Calculated properties

With r²SCAN, we obtain for the Hf₄CoP (1 0 0) surface (P4/mcc, tetragonal) (top layer half a layer of P, then Hf) a vacuum work function of 3.93 eV.

With r²SCAN, we obtain for Sr₂Ta₂O₇ (Cmcm, orthorhombic) a minimum tantalum–oxygen bond distance d_min of 1.86 Å and a minimum strontium–oxygen bond distance d_min of 2.49 Å.